First-principles data

V10Ge7 (P-31m, No. 162), Al substituting for Ge (Al(Ge)) (6-fold site), 14.3% Al | optPBE-vdW | density of states N(E) averaged over approximately E_F ± 0.4 eV 0.792 states/eV per atom
Sc2ZrCo3 (P4/mmm), Ta substituting for Sc, 1 in 8 | r2SCAN-L | density of states N(E) averaged over approximately E_F ± 0.4 eV 0.466 states/eV per atom | spin polarization near the Fermi level 50.41 % | largest on-site spin moment 1.068 Bohr magnetons
Co3Cu2Al8 (Cmmm), Ir substituting for Co (8-fold site), 1 in 6 | r2SCAN-L | density of states N(E) averaged over approximately E_F ± 0.4 eV 0.363 states/eV per atom
Ga7Ni3 (Im-3m, No. 229), neutral Ni vacancy (V(Ni)), 40-atom cell | r²SCAN | density of states N(E) averaged over approximately E_F ± 0.4 eV 0.234 states/eV per atom
ordered Ta0.25Nb1.75N (P3m1, No. 156), C substituting for N (C(N)) (site 2 of 4), 1 in 16 | GGA-PBEsol | density of states N(E) averaged over approximately E_F ± 0.4 eV 0.402 states/eV per atom
Y4GaN3 (P63/mmc), neutral N interstitial, 48-atom cell | HSE | density of states N(E) averaged over approximately E_F ± 0.4 eV 0.204 states/eV per atom
SnTi3N (Cmcm, No. 63), neutral Ti vacancy (V(Ti)) (15-fold site), 30-atom cell | GGA-PBEsol | density of states N(E) averaged over approximately E_F ± 0.4 eV 0.613 states/eV per atom
WV4Ti (F-43m, No. 216) | LAK | density of states N(E) averaged over approximately E_F ± 0.4 eV 1.465 states/eV per atom
Al2Au8Mg (P-1, No. 2), neutral Au vacancy (V(Au)) (13-fold site), 33-atom cell | r2SCAN+SOC | density of states N(E) averaged over approximately E_F ± 0.4 eV 0.251 states/eV per atom
D022 titanium trialuminide, Sn substituting for Ti (Sn(Ti)), 1 in 9 | r²SCAN | density of states N(E) averaged over approximately E_F ± 0.4 eV 0.396 states/eV per atom
MoNbBa2O6 (Fm-3m, No. 225), Cr substituting for Mo (Cr(Mo)), 1 in 4 | r2SCAN+rVV10 | density of states N(E) averaged over approximately E_F ± 0.4 eV 0.118 states/eV per atom | spin polarization near the Fermi level 16.70 % | M_tot per cell 11.58 Bohr magnetons | largest on-site spin moment 2.560 Bohr magnetons
Ag5Au7 (C2/m, No. 12) | GGA-PBEsol (remark: doubtful) | density of states N(E) averaged over approximately E_F ± 0.4 eV 0.256 states/eV per atom
Mg4Ag4Zn7Ga (C2/m), close pair | HISS | density of states N(E) averaged over approximately E_F ± 0.4 eV 0.238 states/eV per atom
YB2C2 (I4/mcm, No. 140), Sr substituting for Y (Sr(Y)), 1 in 8 | HSE | density of states N(E) averaged over approximately E_F ± 0.4 eV 0.140 states/eV per atom
AlCuPd2 (I4/mmm, No. 139), Fe substituting for Pd (Fe(Pd)), 10% Fe | HISS | density of states N(E) averaged over approximately E_F ± 0.4 eV 0.237 states/eV per atom | spin polarization near the Fermi level -16.49 % | M_tot per cell 2.479 Bohr magnetons | largest on-site spin moment 2.890 Bohr magnetons
Ga6Ti (P63/mmc, No. 194) | HSE | density of states N(E) averaged over approximately E_F ± 0.4 eV 0.302 states/eV per atom
MnV3Zn2O8 (C2/m, No. 12), neutral vanadium vacancy (Vac(V)) (site 1 of 2), 28-atom cell | GGA-PBEsol | density of states N(E) averaged over approximately E_F ± 0.4 eV 0.520 states/eV per atom | spin polarization near the Fermi level -31.13 % | M_tot per cell 1.656 Bohr magnetons | largest on-site spin moment 2.408 Bohr magnetons
TaZr3Si2 (Fmm2, No. 42) | HSE | density of states N(E) averaged over approximately E_F ± 0.4 eV 0.350 states/eV per atom
A15 BiNb3, Cd substituting for Bi (Cd(Bi)), 1 in 8 | r²SCAN | density of states N(E) averaged over approximately E_F ± 0.4 eV 0.884 states/eV per atom
Ti3AlO (Cmcm), neutral Al-on-Ti antisite (15-fold site), 30-atom cell | HSE | density of states N(E) averaged over approximately E_F ± 0.4 eV 0.412 states/eV per atom
RhMo2V3 (P4/mmm, No. 123), neutral vanadium vacancy (Vac(V)) (next to 4 Mo, 4 Rh and 6 V), 24-atom cell | r2SCAN+D3(BJ) | density of states N(E) averaged over approximately E_F ± 0.4 eV 0.802 states/eV per atom
Cu4IrTa (F-43m, No. 216), neutral antisite Ta on the Ir sublattice (Ta(Ir)), 24-atom cell | mBEEF | density of states N(E) averaged over approximately E_F ± 0.4 eV 0.617 states/eV per atom
Al3PtRu4Ti2 (R3m, No. 160), neutral antisite Al on the Ti sublattice (Al(Ti)) (next to 6 Al, 1 Pt and 7 Ru), 30-atom cell | r²SCAN | density of states N(E) averaged over approximately E_F ± 0.4 eV 0.342 states/eV per atom
WP2 (Cmc21) | PBEsol+SOC | density of states N(E) averaged over approximately E_F ± 0.4 eV 0.194 states/eV per atom
MgAu6 (P4/mmm), Ag substituting for Au (8-fold site), 1 in 24 | r²SCAN | density of states N(E) averaged over approximately E_F ± 0.4 eV 0.265 states/eV per atom
Ga2Au2CaLa (C2/m, No. 12) | BLYP | density of states N(E) averaged over approximately E_F ± 0.4 eV 0.644 states/eV per atom
Ba2Pt3AuGa4 (P-4m2), Al substituting for Pt (4-fold site), 1 in 12 | r²SCAN | density of states N(E) averaged over approximately E_F ± 0.4 eV 0.519 states/eV per atom
Co9Se8 (I4/mmm, No. 139) | PBEsol+SOC | density of states N(E) averaged over approximately E_F ± 0.4 eV 0.538 states/eV per atom
AgPd3Ca2 (P63/mmc, No. 194) | HSE | density of states N(E) averaged over approximately E_F ± 0.4 eV 0.295 states/eV per atom
Sr2PdCu4Sb3 (C222), Ga substituting for Sb (4-fold site), 1 in 9 | r2SCAN+SOC | density of states N(E) averaged over approximately E_F ± 0.4 eV 0.288 states/eV per atom
TiSb4 (Cmmm, No. 65) | vdW-DF-cx | density of states N(E) averaged over approximately E_F ± 0.4 eV 0.740 states/eV per atom
TiCr2 (Fd-3m), Ca substituting for Cr, 1 in 16 | r2SCAN+rVV10 | density of states N(E) averaged over approximately E_F ± 0.4 eV 0.888 states/eV per atom